Computed values

At the HSE06 ΔSCF on r²SCAN+rVV10 geometries level, a C atom (in C6H17HfN2O2; bonded to 3 H and C; one of 2 alike) of the adsorbed product of the step O-Hf(NEtMe)3* + H2O2 → O-Hf(NEtMe)2(OOH)* + HNEtMe (earlier: Hf(NEtMe)4 binds at O-H and loses NEtMe as HNEtMe) on α-cristobalite SiO2(101) with 4.9 single silanols per nm² (coverage 0.61 per nm²) (remark: not checked against measurements; the product may have lower forms) shows a C 1s core-level shift (CLS) relative to the C atom with 3 H and one C as nearest neighbors in the free Hf(NEtMe)4 molecule of -0.37 eV.
According to PBEsol ΔSCF on r²SCAN+rVV10 geometries, a C atom (bonded to 2 H and 2 C; one of 2 alike) of intact adsorbed trimethyl(pyrrolidino)silane on Ru(0001) slab with an ordered (2×2) overlayer of O adatoms in threefold hcp positions (¼ monolayer) (0.99 nm⁻² coverage) (remark: not checked against measurements) has a core-level C 1s binding-energy shift (relative to C bonded to 2 H and 2 C in gaseous SiMe3(NC4H8), after adding the adsorbate-free surface's work function) of -0.57 eV.